First-principles data

Na3LaTb2S6 (C2/m) by r²SCAN -> volume 23.8 Å³/atom
Rh-Ga compound Rh3Ga (#59) by r²SCAN -> volume 13.8 Å³/atom